With r²SCAN, we obtain for cubic Y4CoAg (F-43m, No. 216) a real part of the dielectric function at 633 nm of -2.2 and an imaginary dielectric function ε2(633 nm) of 23.

Calculations on tetragonal La2Pt4AuP3 (P-4m2, No. 115) with r²SCAN yield a real part of the dielectric function at 633 nm of 8.9 and an imaginary dielectric function ε2(633 nm) of 15.

Calculations on tetragonal Fe5Co4 (I4/mmm, No. 139) with r²SCAN yield a product of resistivity and electron mean free path along the least favourable axis of 9.88 ×10⁻¹⁶ Ω m² and a current spin polarisation P of 73 %.

With r²SCAN+rVV10, we obtain for trigonal Rb3Mg2CdCl9 (P-3m1, No. 164) an energy offset between the first and second valence bands of 0.00 eV.

With r²SCAN, we obtain for orthorhombic LiNb2O5 (Cmcm, No. 63) a Nb 4d PDOS per atom integrated over occupied states of 2.7, a Nb 4d-band center vs. EF (occupied states) of -6.64 eV, an O 2p PDOS per atom integrated over occupied states of 4.9 and an O 2p-band center vs. EF (occupied states) of -6.26 eV.

Calculations on orthorhombic NaPu(CO3)2 (Pmc2_1, No. 26) with r²SCAN yield a hole effective mass along b of 14 m0.

With r²SCAN, we obtain for Zr2Au3Zn3 (R3m) a mean Bader basin volume V_Bader of Zr of 13.6 Å^3, a mean Bader basin volume V_Bader of Au of 22.7 Å^3 and a mean Bader basin volume V_Bader of Zn of 14.6 Å^3.

With HSE06, we obtain for CdTl2GePo4 (I-42m) a theoretical smallest direct gap of 0.31 eV and a theoretical band gap including spin-orbit coupling of 0.00 eV.